Computed values

Q: What does HISS give for Fe_In point defect close to the interface of amorphous HfO₂ on amorphous In₂O₃ (3.0 Å into the amorphous In2O3 from interface 1) (remark: one site in one model; a metastable level in HSE06; the glass itself may hold the carrier; includes a wider rearrangement of the stack; involves a charge at which the stack's own anions bond to each other)?
A: The Fermi level above the amorphous In₂O₃ VBM at which charge states +2 and +1 have equal formation energy is 2.64 eV.